formula	system	method	remark	stiffened longitudinal acoustic velocity along c [km s⁻¹]
wurtzite AlN with Si on 6.25% of the cation sites and compensating vacancies on 2.08% of the cation sites	(0001) film at -1% biaxial strain, one quasi-random Al44Si3N48 cell	PBEsol	not checked against measurements	10.95
wurtzite Al0.75Sc0.25N in which Ca replaces 18.8% of the cations and 6.25% of the N sites are left vacant for charge compensation	zero pressure, one Al27Sc12Ca9N45 SQS	r2SCAN+rVV10	-	7.74
wurtzite-type GaN with indium substituted on 4.17% of the cation sites	zero pressure, one Ga46In2N48 SQS	HSE06	not checked against measurements	8.03
(Zn, Sn)-codoped w-GaN with Zn on 4.17% and Sn on 4.17% of cation sites	zero pressure, one Ga44Zn2Sn2N48 SQS	PBEsol	not checked against measurements	7.79
wurtzite-type GaN with boron substituted on 8.33% of the cation sites	zero pressure, one Ga44B4N48 SQS	HSE06	not checked against measurements	8.33
(Li, B)-codoped w-ZnO with Li on 16.7% and B on 16.7% of cation sites	zero pressure, one Zn32Li8B8O48 SQS	r2SCAN	not checked against measurements	5.89
(Zn, Hf)-codoped w-AlN with Zn on 16.7% and Hf on 16.7% of cation sites	(0001) film, εxx = εyy = +1%, single SQS cell (Al32Zn8Hf8N48)	LDA	not checked against measurements	7.27
wurtzite GaN with Sc on 41.7% of the cation sites	stress-free, one quasi-random Ga28Sc20N48 cell	LDA	not checked against measurements	6.77
(Mg, Hf)-codoped w-AlN with Mg on 16.7% and Hf on 16.7% of cation sites	zero pressure, one Al32Mg8Hf8N48 SQS	LDA	-	7.51
wurtzite AlN with Ca on 16.7% of the cation sites and Hf on 16.7% of the cation sites	stress-free, one quasi-random Al32Ca8Hf8N48 cell	PBEsol	-	7.07
wurtzite ZnO with Mg on 16.7% of the cation sites	(0001) film at +2% biaxial strain, one quasi-random Zn40Mg8O48 cell	LDA	not checked against measurements	6.28
wurtzite AlN with Sr on 8.33% of the cation sites and Zr on 8.33% of the cation sites	stress-free, one quasi-random Al40Sr4Zr4N48 cell	LDA	-	9.00